We ran HSE06 on ZnBe3Te4 (space group Pmn21) and found that its formation enthalpy is -0.51 eV per atom.
When LaAsS (space group Pnma) is calculated with r2SCAN+rVV10, the formation enthalpy is -1.93 eV per atom.
We ran r2SCAN on the (112) surface plane of LiAgF$_4$ (space group I4/mcm) and found that its specific surface energy is 0.27 J m⁻².
We ran HSE06 on Al2GaInTe6 (space group P21) and found that its calculated E$_{gap}$ is 2.07 eV.